Crystal; Symmetry; System; Method; Remark; Mean electron effective mass [electron masses]
cubic ordered CdTe0.75Se0.25; P-43m, no. 215; +1.6% equibiaxial strain in (001), other strain components zero; GGA-PBEsol; -; 0.04
monoclinic VGdO4; P2/c, no. 13; constrained to the GdTaO4 lattice; GGA-PBEsol; -; 2.73
orthorhombic Al4GaAsSb4; Imm2, no. 44; -; mBJ; doubtful; 0.16
tetragonal AlLiS2; I-42d, no. 122; -; GGA-PBEsol; -; 0.43
tetragonal Ta2CaO6; P4/mmm, no. 123; -; r²SCAN; doubtful; 0.43
monoclinic PbHgMg4Se4Te2; Cm, no. 8; biaxial ε∥ = -1.5%, (010) plane; r²SCAN; -; 0.26
PbHfN2; P4/nmm; on the lattice of BaHfN2; HSE; -; 0.26
trigonal Ca6SO2I6; P-31m, no. 162; -; HSE06+D3(BJ); -; 0.65
monoclinic NbBiCa2O6; C2/m, no. 12; under uniaxial strain of -3% in the [010] direction; mBEEF; doubtful; 0.52
hexagonal ZrK2F6; P-62m, no. 189; -; GGA-PBEsol; doubtful; 2.63
tetragonal Sn3SrBa2O9; P4/mmm, no. 123; -; GGA-PBEsol; -; 0.17
orthorhombic Ca2SO; Pmma, no. 51; -; r²SCAN; -; 0.57
monoclinic Ca5Se2I6; C2/m, no. 12; -; r2SCAN+rVV10; -; 0.64
triclinic GaYI2Cl2; P-1, no. 2; biaxial ε∥ = -2%, (001) plane; r²SCAN; -; 1.25
orthorhombic ZrPbO3; Amm2, no. 38; uniaxially strained by +1.5% along [001], zero transverse strain; r2SCAN+SOC; -; 0.40
cubic Pb3GeO5; P-43m, no. 215; -; HSE; -; 0.24
GaAlP2; P3m1; +1% biaxial strain in the (0001) plane; GGA-PBEsol; doubtful; 0.15
orthorhombic HfGeO4; Cmmm, no. 65; -; LDA; -; 0.35
C16H4Br4N4; P-1; +1.2% biaxial strain in the (100) plane; HSEsol; -; 3.43
triclinic C4H10N4Te2; P-1, no. 2; at a pressure of 4 GPa; r2SCAN+D3(BJ); -; 2.08
tetragonal Ga2InLu2N5; I4mm, no. 107; -; GGA-PBEsol; doubtful: the gap is so narrow that the bands may be inverted; 0.17
tetragonal Bi2Mg4O; I4/mmm, no. 139; -; r2SCAN+rVV10; doubtful: the gap is so narrow that the bands may be inverted; 0.22
C4H8N10S8; P-1; -; r2SCAN+D4; doubtful; 1.97
triclinic C16H14IN3S2; P1, no. 1; at a pressure of 6 GPa; HSE06+D3(BJ); -; 1.94